At the r²SCAN level, the (100) surface of Rb2AgCl7 (C2/m) (10.0 Å film) shows an IP of 6.3 eV.

At the GGA-PBEsol level, the point defect Va_Si (q = 0) (9-fold site) in HfNi6Si4 (P-6m2) (supercell of 33 atoms) (remark: doubtful: the average over energy may be far from the value at the Fermi level itself, and can even change the other way) shows a mean density of states in a window of roughly ±0.4 eV centred on EF of 0.518 states/eV per atom.